ZnCu2Mg [P4/mmm, No. 123] / GGA-PBEsol / resistivity times mean free path, ρλ (along c): 7.818 10⁻¹⁶ Ω m²
Al4NAs3 [Amm2] / r²SCAN / lattice constant a: 3.783 Å / lattice constant b: 7.604 Å / lattice constant c: 10.66 Å / density: 3.754 g/cm³ / mean distance to the nearest neighbour: 2.188 Å / shortest distance from As to its first shell of neighbours: 2.351 Å
ditungsten nitride [P6_3/mmc, No. 194], +1.5% biaxial strain in the (10-10) plane / PET-MAD-S 1.6 (machine-learned potential) / volume: 12.3 Å³ per atom
Mo2NbSi6 [C222, No. 21] / r²SCAN / lattice constant a: 4.683 Å / lattice constant b: 8.053 Å / lattice constant c: 6.536 Å / density: 6.107 g/cm³ / mean distance to the nearest neighbour: 2.544 Å / shortest distance from Nb to its first shell of neighbours: 2.586 Å